Simulation summary

When the gas-phase reaction ScBr → Sc + Br is calculated with a collision-limit estimate on ωB97M-V//PBE0-D3(BJ) (remark: not checked against measurements; spin-contaminated; a ground state's spin is unsure), the log₁₀ of the upper-bound high-pressure-limit rate coefficient in s⁻¹ at 200 °C is -24.8, the log₁₀ of the upper-bound high-pressure-limit rate coefficient in s⁻¹ at 300 °C is -17.8 and the log₁₀ of the upper-bound high-pressure-limit rate coefficient in s⁻¹ at 400 °C is -12.9. We ran a collision-limit estimate on ωB97M(2)//PBE0-D3(BJ) on the gas-phase reaction GeHMe3 → GeMe3 + H (remark: not checked against measurements) and found that its log₁₀ of the upper-bound high-pressure-limit rate coefficient in s⁻¹ at 200 °C is -22.9, its log₁₀ of the upper-bound high-pressure-limit rate coefficient in s⁻¹ at 300 °C is -16.0 and its log₁₀ of the upper-bound high-pressure-limit rate coefficient in s⁻¹ at 400 °C is -11.1. When the gas-phase reaction Si(SiH3)(NMe2)3 → Si(SiH3)(NMe2)2 + NMe2 is calculated with a collision-limit estimate on PBE0-D3(BJ) (remark: not checked against measurements), the log₁₀ of the upper-bound high-pressure-limit rate coefficient in s⁻¹ at 200 °C is -19.9, the log₁₀ of the upper-bound high-pressure-limit rate coefficient in s⁻¹ at 300 °C is -12.9 and the log₁₀ of the upper-bound high-pressure-limit rate coefficient in s⁻¹ at 400 °C is -8.0. We ran a collision-limit estimate on ωB97M(2)//PBE0-D3(BJ) on the gas-phase reaction WMe6 → WMe5 + Me (remark: not checked against measurements) and found that its log₁₀ of the upper-bound high-pressure-limit rate coefficient in s⁻¹ at 200 °C is 1.7, its log₁₀ of the upper-bound high-pressure-limit rate coefficient in s⁻¹ at 300 °C is 4.8 and its log₁₀ of the upper-bound high-pressure-limit rate coefficient in s⁻¹ at 400 °C is 7.0. We ran a collision-limit estimate on ωB97M-V//PBE0-D3(BJ) on the gas-phase reaction IrCp(CO)(CNMe) → IrCp(CO) + CNMe (CNMe: methyl isocyanide) (remark: not checked against measurements; a ground state's spin is unsure) and found that its log₁₀ of the upper-bound high-pressure-limit rate coefficient in s⁻¹ at 200 °C is -11.4, its log₁₀ of the upper-bound high-pressure-limit rate coefficient in s⁻¹ at 300 °C is -6.2 and its log₁₀ of the upper-bound high-pressure-limit rate coefficient in s⁻¹ at 400 °C is -2.5. When the gas-phase reaction Hf(NMe2)3(OPh) → Hf(NMe2)3 + OPh is calculated with a collision-limit estimate on CCSD(T)//PBE0-D3(BJ) (remark: not checked against measurements), the log₁₀ of the upper-bound high-pressure-limit rate coefficient in s⁻¹ at 200 °C is -31.2, the log₁₀ of the upper-bound high-pressure-limit rate coefficient in s⁻¹ at 300 °C is -22.4 and the log₁₀ of the upper-bound high-pressure-limit rate coefficient in s⁻¹ at 400 °C is -16.2. When the gas-phase reaction SnMe3(NEt2) → SnMe2(NEt2) + Me is calculated with a collision-limit estimate on ωB97M-V//PBE0-D3(BJ) (remark: not checked against measurements), the log₁₀ of the upper-bound high-pressure-limit rate coefficient in s⁻¹ at 200 °C is -12.6, the log₁₀ of the upper-bound high-pressure-limit rate coefficient in s⁻¹ at 300 °C is -7.2 and the log₁₀ of the upper-bound high-pressure-limit rate coefficient in s⁻¹ at 400 °C is -3.4. When the gas-phase reaction TaCl4(OSiMe3) → TaCl4 + OSiMe3 is calculated with a collision-limit estimate on CCSD(T)//PBE0-D3(BJ) (remark: not checked against measurements), the log₁₀ of the upper-bound high-pressure-limit rate coefficient in s⁻¹ at 200 °C is -33.4, the log₁₀ of the upper-bound high-pressure-limit rate coefficient in s⁻¹ at 300 °C is -24.1 and the log₁₀ of the upper-bound high-pressure-limit rate coefficient in s⁻¹ at 400 °C is -17.6. When the gas-phase reaction Bi(SiH3)Cl2 → BiCl2 + SiH3 is calculated with a collision-limit estimate on PBE0-D3(BJ) (remark: not checked against measurements), the log₁₀ of the upper-bound high-pressure-limit rate coefficient in s⁻¹ at 200 °C is -3.8, the log₁₀ of the upper-bound high-pressure-limit rate coefficient in s⁻¹ at 300 °C is 0.0 and the log₁₀ of the upper-bound high-pressure-limit rate coefficient in s⁻¹ at 400 °C is 2.6. When the gas-phase reaction ZrCp2Cl2 → ZrCp2Cl + Cl is calculated with a collision-limit estimate on CCSD(T)//PBE0-D3(BJ) (remark: not checked against measurements), the log₁₀ of the upper-bound high-pressure-limit rate coefficient in s⁻¹ at 200 °C is -29.2, the log₁₀ of the upper-bound high-pressure-limit rate coefficient in s⁻¹ at 300 °C is -21.1 and the log₁₀ of the upper-bound high-pressure-limit rate coefficient in s⁻¹ at 400 °C is -15.5. We ran a collision-limit estimate on ωB97M-V//PBE0-D3(BJ) on the gas-phase reaction [MnI2]2 → 2 MnI2 (remark: not checked against measurements; spin-contaminated; a ground state's spin is unsure) and found that its log₁₀ of the upper-bound high-pressure-limit rate coefficient in s⁻¹ at 200 °C is 2.1, its log₁₀ of the upper-bound high-pressure-limit rate coefficient in s⁻¹ at 300 °C is 4.9 and its log₁₀ of the upper-bound high-pressure-limit rate coefficient in s⁻¹ at 400 °C is 6.9. We ran a collision-limit estimate on CCSD(T)//PBE0-D3(BJ) on the gas-phase reaction AsH2(OEt) → AsH2 + OEt (remark: not checked against measurements) and found that its log₁₀ of the upper-bound high-pressure-limit rate coefficient in s⁻¹ at 200 °C is -11.8, its log₁₀ of the upper-bound high-pressure-limit rate coefficient in s⁻¹ at 300 °C is -6.4 and its log₁₀ of the upper-bound high-pressure-limit rate coefficient in s⁻¹ at 400 °C is -2.6. When the gas-phase reaction Ru(acac)3 → Ru(acac)2 + acac (acac: acetylacetonato) is calculated with a collision-limit estimate on ωB97M(2)//PBE0-D3(BJ) (remark: not checked against measurements), the log₁₀ of the upper-bound high-pressure-limit rate coefficient in s⁻¹ at 200 °C is -16.1, the log₁₀ of the upper-bound high-pressure-limit rate coefficient in s⁻¹ at 300 °C is -9.5 and the log₁₀ of the upper-bound high-pressure-limit rate coefficient in s⁻¹ at 400 °C is -4.8. We ran a collision-limit estimate on PBE0-D3(BJ) on the gas-phase reaction GaHF2 → GaF2 + H (remark: not checked against measurements) and found that its log₁₀ of the upper-bound high-pressure-limit rate coefficient in s⁻¹ at 200 °C is -18.8, its log₁₀ of the upper-bound high-pressure-limit rate coefficient in s⁻¹ at 300 °C is -12.6 and its log₁₀ of the upper-bound high-pressure-limit rate coefficient in s⁻¹ at 400 °C is -8.3. We ran a collision-limit estimate on ωB97M(2)//PBE0-D3(BJ) on the gas-phase reaction InCl2(OtBu) → InCl(OtBu) + Cl (remark: not checked against measurements) and found that its log₁₀ of the upper-bound high-pressure-limit rate coefficient in s⁻¹ at 200 °C is -23.3, its log₁₀ of the upper-bound high-pressure-limit rate coefficient in s⁻¹ at 300 °C is -16.3 and its log₁₀ of the upper-bound high-pressure-limit rate coefficient in s⁻¹ at 400 °C is -11.3. When the gas-phase reaction [AlCl2(OiPr)]2 → 2 AlCl2(OiPr) is calculated with a collision-limit estimate on PBE0-D3(BJ) (remark: not checked against measurements), the log₁₀ of the upper-bound high-pressure-limit rate coefficient in s⁻¹ at 200 °C is -13.0, the log₁₀ of the upper-bound high-pressure-limit rate coefficient in s⁻¹ at 300 °C is -7.1 and the log₁₀ of the upper-bound high-pressure-limit rate coefficient in s⁻¹ at 400 °C is -2.9. We ran a collision-limit estimate on ωB97M-V//PBE0-D3(BJ) on the gas-phase reaction SePhCl → SeCl + Ph (remark: not checked against measurements) and found that its log₁₀ of the upper-bound high-pressure-limit rate coefficient in s⁻¹ at 200 °C is -15.2, its log₁₀ of the upper-bound high-pressure-limit rate coefficient in s⁻¹ at 300 °C is -9.4 and its log₁₀ of the upper-bound high-pressure-limit rate coefficient in s⁻¹ at 400 °C is -5.3. When the gas-phase reaction WEtCl5 → WCl5 + Et is calculated with a collision-limit estimate on ωB97M-V//PBE0-D3(BJ) (remark: not checked against measurements; spin-orbit coupling is treated only roughly; at the collision or kT/h limit), the log₁₀ of the upper-bound high-pressure-limit rate coefficient in s⁻¹ at 400 °C is 13.1. When the gas-phase reaction Ni(MeCp)(allyl) → Ni(allyl) + MeCp is calculated with a collision-limit estimate on ωB97M(2)//PBE0-D3(BJ) (remark: not checked against measurements; far from the other functionals), the log₁₀ of the upper-bound high-pressure-limit rate coefficient in s⁻¹ at 200 °C is -32.5, the log₁₀ of the upper-bound high-pressure-limit rate coefficient in s⁻¹ at 300 °C is -23.3 and the log₁₀ of the upper-bound high-pressure-limit rate coefficient in s⁻¹ at 400 °C is -16.8. When the gas-phase reaction [In(NEtMe)3]2 → 2 In(NEtMe)3 is calculated with a collision-limit estimate on PBE0-D3(BJ) (remark: not checked against measurements), the log₁₀ of the upper-bound high-pressure-limit rate coefficient in s⁻¹ at 200 °C is 2.0, the log₁₀ of the upper-bound high-pressure-limit rate coefficient in s⁻¹ at 300 °C is 5.5 and the log₁₀ of the upper-bound high-pressure-limit rate coefficient in s⁻¹ at 400 °C is 7.9. When the gas-phase reaction SnCl3(NEtMe) → SnCl3 + NEtMe is calculated with a collision-limit estimate on ωB97M-V//PBE0-D3(BJ) (remark: not checked against measurements), the log₁₀ of the upper-bound high-pressure-limit rate coefficient in s⁻¹ at 200 °C is -7.1, the log₁₀ of the upper-bound high-pressure-limit rate coefficient in s⁻¹ at 300 °C is -2.5 and the log₁₀ of the upper-bound high-pressure-limit rate coefficient in s⁻¹ at 400 °C is 0.8. When the gas-phase reaction TiCl3Br → TiCl3 + Br is calculated with a collision-limit estimate on PBE0-D3(BJ) (remark: not checked against measurements), the log₁₀ of the upper-bound high-pressure-limit rate coefficient in s⁻¹ at 200 °C is -16.6, the log₁₀ of the upper-bound high-pressure-limit rate coefficient in s⁻¹ at 300 °C is -10.8 and the log₁₀ of the upper-bound high-pressure-limit rate coefficient in s⁻¹ at 400 °C is -6.7. When the gas-phase reaction Ca(dmp)2 → Ca(dmp) + dmp (dmp: 3-dimethylaminopropyl) is calculated with a collision-limit estimate on CCSD(T)//PBE0-D3(BJ) (remark: not checked against measurements), the log₁₀ of the upper-bound high-pressure-limit rate coefficient in s⁻¹ at 200 °C is -11.0, the log₁₀ of the upper-bound high-pressure-limit rate coefficient in s⁻¹ at 300 °C is -5.4 and the log₁₀ of the upper-bound high-pressure-limit rate coefficient in s⁻¹ at 400 °C is -1.5. When the gas-phase reaction Co(MeCp)(C2H4)2 → Co(MeCp)(C2H4) + C2H4 is calculated with a collision-limit estimate on ωB97M(2)//PBE0-D3(BJ) (remark: not checked against measurements; far from the other functionals), the log₁₀ of the upper-bound high-pressure-limit rate coefficient in s⁻¹ at 200 °C is -5.9, the log₁₀ of the upper-bound high-pressure-limit rate coefficient in s⁻¹ at 300 °C is -1.4 and the log₁₀ of the upper-bound high-pressure-limit rate coefficient in s⁻¹ at 400 °C is 1.8. When the gas-phase reaction [BeCl2]2 → 2 BeCl2 is calculated with a collision-limit estimate on r²SCAN-D4//PBE0-D3(BJ) (remark: not checked against measurements), the log₁₀ of the upper-bound high-pressure-limit rate coefficient in s⁻¹ at 200 °C is 5.2, the log₁₀ of the upper-bound high-pressure-limit rate coefficient in s⁻¹ at 300 °C is 7.2 and the log₁₀ of the upper-bound high-pressure-limit rate coefficient in s⁻¹ at 400 °C is 8.6. When the gas-phase reaction Sb(vinyl)3 → Sb(vinyl)2 + vinyl is calculated with a collision-limit estimate on ωB97M-V//PBE0-D3(BJ) (remark: not checked against measurements), the log₁₀ of the upper-bound high-pressure-limit rate coefficient in s⁻¹ at 200 °C is -10.6, the log₁₀ of the upper-bound high-pressure-limit rate coefficient in s⁻¹ at 300 °C is -5.4 and the log₁₀ of the upper-bound high-pressure-limit rate coefficient in s⁻¹ at 400 °C is -1.9. We ran a collision-limit estimate on PBE0-D3(BJ) on the gas-phase reaction TaF4(OH) → TaF4 + OH (remark: not checked against measurements) and found that its log₁₀ of the upper-bound high-pressure-limit rate coefficient in s⁻¹ at 200 °C is -34.0, its log₁₀ of the upper-bound high-pressure-limit rate coefficient in s⁻¹ at 300 °C is -24.9 and its log₁₀ of the upper-bound high-pressure-limit rate coefficient in s⁻¹ at 400 °C is -18.6. We ran a collision-limit estimate on r²SCAN-D4//PBE0-D3(BJ) on the gas-phase reaction SnF4(OH2) → SnF4 + H2O (remark: not checked against measurements) and found that its log₁₀ of the upper-bound high-pressure-limit rate coefficient in s⁻¹ at 200 °C is 8.1, its log₁₀ of the upper-bound high-pressure-limit rate coefficient in s⁻¹ at 300 °C is 9.5 and its log₁₀ of the upper-bound high-pressure-limit rate coefficient in s⁻¹ at 400 °C is 10.5. We ran a collision-limit estimate on ωB97M-V//PBE0-D3(BJ) on the gas-phase reaction SbH2(nPr) → SbH2 + nPr (remark: not checked against measurements) and found that its log₁₀ of the upper-bound high-pressure-limit rate coefficient in s⁻¹ at 200 °C is -5.8, its log₁₀ of the upper-bound high-pressure-limit rate coefficient in s⁻¹ at 300 °C is -1.5 and its log₁₀ of the upper-bound high-pressure-limit rate coefficient in s⁻¹ at 400 °C is 1.5. When the gas-phase reaction SnH3(hmds) → SnH3 + hmds (hmds: bis(trimethylsilyl)amido) is calculated with a collision-limit estimate on r²SCAN-D4//PBE0-D3(BJ) (remark: not checked against measurements), the log₁₀ of the upper-bound high-pressure-limit rate coefficient in s⁻¹ at 200 °C is -14.1, the log₁₀ of the upper-bound high-pressure-limit rate coefficient in s⁻¹ at 300 °C is -8.3 and the log₁₀ of the upper-bound high-pressure-limit rate coefficient in s⁻¹ at 400 °C is -4.2. We ran a collision-limit estimate on r²SCAN-D4//PBE0-D3(BJ) on the gas-phase reaction Cr(dmp)3 → Cr(dmp)2 + dmp (dmp: 3-dimethylaminopropyl) (remark: not checked against measurements) and found that its log₁₀ of the upper-bound high-pressure-limit rate coefficient in s⁻¹ at 200 °C is 4.2, its log₁₀ of the upper-bound high-pressure-limit rate coefficient in s⁻¹ at 300 °C is 7.3 and its log₁₀ of the upper-bound high-pressure-limit rate coefficient in s⁻¹ at 400 °C is 9.5. When the gas-phase reaction Si(NH2)(OMe)3 → Si(OMe)3 + NH2 is calculated with a collision-limit estimate on r²SCAN-D4//PBE0-D3(BJ) (remark: not checked against measurements), the log₁₀ of the upper-bound high-pressure-limit rate coefficient in s⁻¹ at 200 °C is -31.4, the log₁₀ of the upper-bound high-pressure-limit rate coefficient in s⁻¹ at 300 °C is -22.8 and the log₁₀ of the upper-bound high-pressure-limit rate coefficient in s⁻¹ at 400 °C is -16.7.